Simulation summary

According to r2SCAN, Ba2AgZn3Al4 (No. 115) has a width of the hyperbolic region of 0.00 eV and an average interband contribution to Im(ε) in the 800–2500 nm range of 26.
At the r2SCAN level, the 119Sn Mössbauer spectrum of LaRhCuSn2 (P21/m) shows a ⟨δ⟩ relative to CaSnO3 or SnO2 of 1.70 mm/s.